PtSi (platinum monosilicide), (101)-oriented slab, about 8 Å thick | BEEF-vdW | near-Fermi-level density of states (DOS, window half-width ≈ 0.2 eV) 0.459 states/eV per atom
monoclinic MoReS3Te (Pm), two-dimensional structure, 5 layers | vdW-DF2 (remark: doubtful: the cells may differ in a second way, such as a distortion that only some of them made, so their differences needn't come from the stated change) | near-Fermi-level density of states (DOS, window half-width ≈ 0.2 eV) 0.656 states/eV per atom
(110) cubic Ti2RuRh surface (Fm-3m), 4.3 Å film | HSE06 hybrid DFT | near-Fermi-level density of states (DOS, window half-width ≈ 0.2 eV) 0.550 states/eV per atom
(001) cubic Bi5Se8 surface (F-43m), 6.0 Å film | r2SCAN+D4+SOC | near-Fermi-level density of states (DOS, window half-width ≈ 0.2 eV) 0.403 states/eV per atom
Lu2BiO2, (101)-oriented slab, about 7 Å thick (on the ordered crystal's own axes), with Y for the outermost Lu | HSE06 hybrid DFT | near-Fermi-level density of states (DOS, window half-width ≈ 0.2 eV) 0.183 states/eV per atom
monoclinic Co2Pt2Ni3 (C2/m) | HSE06 hybrid DFT | near-Fermi-level density of states (DOS, window half-width ≈ 0.2 eV) 0.329 states/eV per atom | spin polarisation in the vicinity of the Fermi level -31.72 % | maximum spin magnetic moment on a single atom 2.211 Bohr magnetons
(110) cubic WAu surface (Pm-3m), 4.5 Å film | r2SCAN meta-GGA | near-Fermi-level density of states (DOS, window half-width ≈ 0.2 eV) 1.338 states/eV per atom
cubic K2VBr6 (Fm-3m) | DFT-LDA | near-Fermi-level density of states (DOS, window half-width ≈ 0.2 eV) 0.694 states/eV per atom | spin polarisation in the vicinity of the Fermi level 100 % | maximum spin magnetic moment on a single atom 1.029 Bohr magnetons
(110) tetragonal MgTi4Rh5 surface (P4/mmm), 4.4 Å film | r2SCAN+SOC | near-Fermi-level density of states (DOS, window half-width ≈ 0.2 eV) 0.681 states/eV per atom
(10-10) hexagonal Sc6PdSi2 surface (P-62m), 12.6 Å film | HSE06 hybrid DFT | near-Fermi-level density of states (DOS, window half-width ≈ 0.2 eV) 0.839 states/eV per atom
tetragonal Co5GaAl4 (P4/mmm) | DFT (PBEsol) | near-Fermi-level density of states (DOS, window half-width ≈ 0.2 eV) 0.502 states/eV per atom | isotropic shear modulus μ (Hill approximation) 114.8 GPa | isotropic Young's modulus in the Voigt–Reuss–Hill (VRH) scheme 288.0 GPa | elastic stiffness constant C11 299.5 GPa | elastic stiffness constant C12 144.5 GPa | elastic stiffness constant C13 142.4 GPa
TiNi2Si6 (P-3m1), (10-10) surface, 6.4 Å film | HSE06 hybrid DFT | near-Fermi-level density of states (DOS, window half-width ≈ 0.2 eV) 0.393 states/eV per atom